First-principles data

Compound, Space group, Method, Result, experimental value
Na3IrB, P4/nmm, r2SCAN meta-GGA, bulk modulus B 24 GPa, -
vanadium antimonate (VSbO4), I41md, r²SCAN+U, D_calc 5.94 g/cm^3; formation energy with respect to competing phases -18 meV/atom, VSbO4 (P42/mnm): density 5980 kg/m³
Li8ZrW6N12, C2/m, r2SCAN meta-GGA, volume 9.2 Å3/atom, -
Co7As, P-6m2, r2SCAN meta-GGA, bulk modulus B 196 GPa, -
potassium niobium oxide (KNbO3), Cc, r2SCAN meta-GGA, D_calc 4.00 g/cm^3; formation energy with respect to competing phases 59 meV/atom; atomisation energy per atom 5.88 eV per atom, "KNbO3 (orthorhombic, Amm2): density 4.617 g/cm³"
FeGaRh2O6, R3, r²SCAN+U with independent particles and r²SCAN+U's gap, polarization-dependent absorption edge shift 0.00 eV; ion-clamped dielectric constant within the independent-particle approximation (IPA) 8.84; α at λ = 589 nm 17.32 per μm; photovoltaic efficiency limit for an absorber thickness of 50 nm 22.5 %, -
Cu37Ga9Si6, R3m, r2SCAN meta-GGA, formation energy from the elements -0.07 eV per atom, -
BaFe2N2, Ibam, r2SCAN meta-GGA, D_calc 5.15 g/cm^3; formation energy with respect to competing phases 27 meV/atom; atomisation energy per atom 4.63 eV per atom, -